{"compound": "CCHCCHCC* → CCHCC* + CHC* on Ru(10-15)", "method": "optB88-vdW//rev-vdW-DF2", "remark": "the same calculation in rev-vdW-DF2 missed its lab check", "activation energy from the adsorbed reactant [eV]": 0.94}
{"compound": "elementary step Mo(OH)Cl4* + * → MoOCl4* + H* on Mo(110)", "method": "r2SCAN+rVV10//rev-vdW-DF2", "remark": "the same calculation in rev-vdW-DF2 missed its lab check; further bonds break past the saddle", "activation energy from the adsorbed reactant [eV]": 0.94}